Simulation summary

Calculations on BaSr2CaSeS3 in Pm with DFT (LDA) (remark: doubtful: it includes the strain energy of another functional's geometry) yield a formation energy referenced to the P2/m phases of BaSr2CaSe4 and BaSr2CaS4 of 11.34 meV/atom.